Simulation summary

Calculations on KH3Cu2S2O10 (No. 12) with SevenNet-0 (machine-learned potential) yield a volume of 11.1 Å³ per atom.
With PET-OMat-S+D3(BJ) (machine-learned potential), we obtain for Bi2Se (P-3m1) (+0.75% shear strain between [11-20] and [1-100]) an energy relative to the unstrained cell of 0.052 meV/atom and a shear stress of 0.117 GPa.
Calculations on FeSnPb (No. 46) (non-spin-polarized) with rMS-RPBEl (remark: doubtful: it includes the strain energy of another functional's geometry) yield an energy relative to the ferromagnetic start of 641.0 meV per Fe atom.
With BEEF-vdW, we obtain for Rb2CaH4 (No. 139) a formation energy of -0.37 eV per atom.
Calculations on Ti5Au (C2/m) with SG4 yield a density of states within about 0.2 eV of the Fermi level of 1.688 states/eV per atom.
Calculations on NaAlSe2 (No. 140) with PBEsol+D3(BJ) (remark: doubtful: it includes the strain energy of another functional's geometry) yield a formation energy of -1.00 eV per atom.
With r2SCAN, we obtain for CdHfPd2 (Fm-3m) a formation energy of -0.62 eV per atom.
With HSE06, we obtain for Ti2PdRh5 (I4/mmm) a computed band gap of 0.00 eV.